Calculated properties

| compound | space group | case | theory | remark | result |
|---|---|---|---|---|---|
| monoclinic HfO2 | P21/c | C on O's site next to Sc on Hf's site, charge +2, spin 1/2, on the O site with 3 Hf at a mean 2.08 Å, about C1 symmetry, nucleus: Hf with 7 O at 2.07 to 2.21 Å, 2.9 Å from the atom with the most spin | r2SCAN on HSE06 geometries | - | site spin magnetisation (Voronoi-cell integration) 0.011 electrons |
| 3C-silicon carbide | F4̄3m | Zn_Si, 3C polytype, charge +1, spin 3/2, about Td symmetry, nucleus: Si with 4 C at 1.88 to 1.89 Å, 3.46 Å from the atom with the most spin, mean of 12 alike | PBEsol on HSE06 geometries | - | site spin magnetisation (Voronoi-cell integration) 0.000 electrons |
| diamond cubic Si | Fd-3m | Au on Si's site next to Ge on Si's site, charge +1, spin 1, about Cs symmetry, nucleus: Si with 4 Si at 2.34 to 2.36 Å, 3.88 Å from the atom with the most spin, mean of 2 alike | r2SCAN on HSE06 geometries | the ground state is unsure | site spin magnetisation (Voronoi-cell integration) 0.037 electrons |
| germanium-I | - | S_Ge–Va_Ge pair, at the measured lattice, charge +1, spin 1/2, about Cs symmetry, nucleus: Ge with 4 Ge at 2.44 to 2.48 Å, 2.48 Å from the atom with the most spin, mean of 2 alike | DD-PBE0 on HSE06 geometries | probably depends on the cell's size; sensitive to the k-mesh | site spin magnetisation (Voronoi-cell integration) 0.042 electrons |
| zinc-blende GaAs | F-43m | As on Ga's site next to interstitial H, charge 0, spin 1/2, about C3v symmetry, nucleus: Ga with 4 As at 2.44 to 2.45 Å, 2.45 Å from the atom with the most spin, mean of 6 alike | PBEsol on HSE06 geometries | this charge is never the stable one | site spin magnetisation (Voronoi-cell integration) 0.007 electrons |
| HZO | Pc | Mg_Hf–Va_O pair, polar orthorhombic phase, Hf and Zr in alternate (001) planes, charge -1, spin 1/2, on the O site with 2 Hf and 1 Zr at a mean 2.11 Å, about C1 symmetry, nucleus: Hf with 6 O at 2.01 to 2.23 Å, 3.58 Å from the atom with the most spin | DD-PBE0 on HSE06 geometries | - | site spin magnetisation (Voronoi-cell integration) 0.179 electrons |
| baddeleyite (zirconium oxide) | - | Sr_Zr–Ta_Zr pair, charge 0, spin 1/2, about C1 symmetry, nucleus: Sr with 7 O at 2.33 to 2.47 Å, part of the defect, 2.38 Å from the atom with the most spin | PBEsol on HSE06 geometries | this charge is never the stable one | site spin magnetisation (Voronoi-cell integration) 0.018 electrons |
| zinc blende SiGe | - | Hg_Si, an ordered alloy, charge +1, spin 3/2, about Td symmetry, nucleus: Hg with 4 Ge at 2.59 to 2.60 Å, part of the defect and with the most spin | PBEsol on HSE06 geometries | the ground state is unsure; probably depends on the cell's size; sensitive to the k-mesh | site spin magnetisation (Voronoi-cell integration) 0.242 electrons |
| hexagonal La2O3 | P-3m1 | Mn on La's site, charge +1, spin 3/2, about Cs symmetry, nucleus: La with 7 O at 2.32 to 2.71 Å, 3.36 Å from the atom with the most spin, mean of 3 alike | hybrid DFT (HSE06) | this charge is never the stable one | site spin magnetisation (Voronoi-cell integration) 0.004 electrons; spin-up minus spin-down s occupation in the atom's PAW sphere 0.001 electrons; p-projected spin magnetization within the atom's PAW sphere 0.001 electrons; d-projected spin magnetization within the atom's PAW sphere 0.001 electrons |
| HfSiO4 | I41/amd | B on Si's site next to F on O's site, charge -1, spin 1/2, about Cs symmetry, nucleus: F with 2 Hf at 2.06 to 2.18 Å, part of the defect, 2.64 Å from the atom with the most spin | hybrid DFT (HSE06) | this charge is never the stable one | site spin magnetisation (Voronoi-cell integration) 0.001 electrons |
| beta-silicon nitride | - | Pd_Si, charge -3, spin 1/2, about C1 symmetry, nucleus: Pd with 4 N at 2.01 to 2.26 Å and 1 Si at 2.41 Å, part of the defect and with the most spin | PBEsol on HSE06 geometries | - | site spin magnetisation (Voronoi-cell integration) 0.560 electrons |
| rutile germanium oxide | - | Mn_Ge, charge 0, spin 3/2, about D2h symmetry, nucleus: Mn with 6 O at 1.88 to 1.91 Å, part of the defect and with the most spin | PBEsol on HSE06 geometries | - | site spin magnetisation (Voronoi-cell integration) 2.668 electrons |
| C | Fd-3m | Si on C's site next to a vacancy of C, charge +1, spin 1/2, about C2h symmetry, nucleus: Si with 6 C at 1.98 to 2.00 Å, part of the defect, 1.98 Å from the atom with the most spin | PBEsol on HSE06 geometries | - | site spin magnetisation (Voronoi-cell integration) 0.031 electrons |
| alpha-Al2O3 | R-3c | Mn on Al's site, charge 0, spin 2, about C1 symmetry, nucleus: Al with 6 O at 1.85 to 1.97 Å, 2.81 Å from the atom with the most spin | PBEsol on HSE06 geometries | - | site spin magnetisation (Voronoi-cell integration) 0.003 electrons |
| zinc-blende GaP | F-43m | Cd on Ga's site next to Cd on Ga's site, charge -1, spin 1/2, about C2v symmetry, nucleus: P with 4 Ga at 2.35 to 2.36 Å, 6.61 Å from the atom with the most spin, mean of 4 alike | r2SCAN on HSE06 geometries | - | site spin magnetisation (Voronoi-cell integration) 0.014 electrons |
| rutile stannic oxide | - | Al_Sn–Ta_Sn pair, charge +1, spin 1/2, about Cs symmetry, nucleus: Ta with 6 O at 1.92 to 2.06 Å, part of the defect, 4.7 Å from the atom with the most spin | hybrid DFT (HSE06) | - | site spin magnetisation (Voronoi-cell integration) 0.000 electrons |